Computed values

r2SCAN+rVV10 predicts that a surface Cu atom (bonded to 9 Cu, and to Ge of the adsorbate; level with the adsorbate-free surface's top heavy atom) beside the adsorbed product of the step GeH4 → GeH3* + H* on Cu(111) (clean surface) (adsorbate coverage of 1.14 per nm²) (remark: the product may have lower forms) has a shortest Cu–Cu bond of 2.50 angstrom, a longest Cu–Cu bond of 2.60 angstrom and a Cu–Ge bond length to the adsorbate of 2.42 angstrom.